formula & space group & system & theory & remark & result & measured \\
\hline
NiIn$_{2}$O$_{5}$ & R-3, rhombohedral & - & r2SCAN+U & - & density 6.63 g/cm³; E$_{compound}$ − E$_{competing}$ phases 147 meV atom⁻¹ & - \\
andalusite (Al$_{2}$SiO$_{5}$) & - & - & DFT-HSE06 & - & theoretical energy band gap 6.86 eV & band gap = 9.2 eV (andalusite, 300 K, normal-incidence specular reflectance) \\
Cr$_{3}$PoTe$_{3}$ & Cm, monoclinic & - & DFT-r2SCAN & - & bulk modulus K 51 GPa & - \\
NaCa3RuO6 & R-3c & - & DFT-r2SCAN & - & rigidity modulus 63 GPa; elastic modulus (E) 159 GPa & - \\
PdSi3 & Cmc21 & - & DFT-r2SCAN & - & net magnetic moment μ 0.00 μB per atom & - \\
Pt$_{2}$Au$_{2}$IrO$_{5}$ & Pmn2$_{1}$, orthorhombic & - & DFT-r2SCAN & the magnetic order is undecided & net magnetic moment μ 0.08 μB per atom & - \\
Nb4Si3 & Cmcm & - & DFT-r2SCAN & - & net magnetic moment μ 0.00 μB per atom & - \\
Li2V3O5 & P-1 & - & a test of r2SCAN+U's magnetic order (no splitting calculated) & - & average altermagnetic splitting ⟨ΔE⟩ from HSE06 0.000 eV & - \\
BaPbO$_{3}$ & Imma, orthorhombic & - & derived from r2SCAN and from AFQMC on cohesion (with the RPA's size correction) & - & cohesive energy per unit volume (AFQMC) 0.298 eV/Å³ & - \\
WOI$_{2}$ & P4$_{2}$/mmc, tetragonal & - & r2SCAN+rVV10 & the magnetic order is undecided & largest atomic magnetic moment 0.46 μB; magnetic polarization J 0.00 T; absolute DOS spin polarization at E$_{F}$ 0.00 %; energy gain of the FM state over the most stable alternative spin configuration 0.0 meV per magnetic atom & - \\
ordered CaFeAs$_{1.5}$P$_{0.5}$ & Pm, monoclinic & - & DFT-r2SCAN & - & atomic volume 19.5 Å³/atom & - \\
AgInI2 & I4/mcm & (312) surface & DFT-r2SCAN & - & E$_{surf}$ 0.12 J m-2 & - \\
Ni6MnFe2Si3O16 & R3m & - & DFT-HSE06 & - & theoretical smallest direct gap 3.05 eV; density 5.24 g/cm³; E$_{compound}$ − E$_{competing}$ phases 33 meV atom⁻¹ & - \\
Cu$_{4}$Bi$_{2}$O & P1, triclinic & - & r2SCAN+rVV10 & - & atomic volume 16.5 Å³/atom & - \\
CoWO3(SeO4) & Pmmn & - & r2SCAN+U+rVV10 & - & largest atomic magnetic moment 2.58 μB; magnetic polarization J 0.00 T; energy gain of the FM state over the most stable alternative spin configuration -6 meV per magnetic atom & - \\
KRu$_{3}$Mo$_{2}$O$_{14}$ & R-3m, rhombohedral & - & r2SCAN+U & the magnetic order is undecided & largest atomic magnetic moment 1.02 μB; magnetic polarization J 0.06 T; absolute DOS spin polarization at E$_{F}$ 18 %; energy gain of the FM state over the most stable alternative spin configuration -102 meV per magnetic atom & - \\
Cs$_{2}$KCr$_{3}$H$_{12}$ & R-3m, rhombohedral & - & DFT-r2SCAN & - & largest atomic magnetic moment 2.15 μB; magnetic polarization J 0.00 T; energy gain of the FM state over the most stable alternative spin configuration -85 meV per magnetic atom & - \\
ordered RuSe$_{0.5}$S$_{1.5}$ & R-3, rhombohedral & - & G0W0 with spin-orbit coupling & - & theoretical energy band gap 0.83 eV & - \\
MoAgAsS & Pmn2$_{1}$, orthorhombic & - & AFQMC on cohesion (against r2SCAN+rVV10) & - & AFQMC correction to E$_{coh}$ 0.07 eV atom⁻¹ & - \\
LaCoHf$_{2}$N$_{4}$ & Immm, orthorhombic & - & DFT-r2SCAN & - & atomic volume 12.2 Å³/atom & - \\
BaZrO2 & P3m1 & - & DFT-r2SCAN & - & largest atomic magnetic moment 0.07 μB; magnetic polarization J 0.02 T; absolute DOS spin polarization at E$_{F}$ 14 %; energy gain of the FM state over the most stable alternative spin configuration 5 meV per magnetic atom & - \\
BaLa$_{2}$Ga$_{2}$As$_{4}$ & P-1, triclinic & - & DFT-r2SCAN & - & density 5.63 g/cm³; E$_{compound}$ − E$_{competing}$ phases 23 meV atom⁻¹; E$_{coh}$ per atom 4.25 eV atom⁻¹ & - \\
Cr$_{7}$MnSi$_{16}$ & P4/mmm, tetragonal & - & DFT-r2SCAN & - & rigidity modulus 184.4 GPa; elastic modulus (E) 429 GPa & - \\
LaFe$_{4}$Ga$_{8}$ & I4/mmm, tetragonal & - & DFT-r2SCAN & - & rigidity modulus 58 GPa; elastic modulus (E) 146 GPa & - \\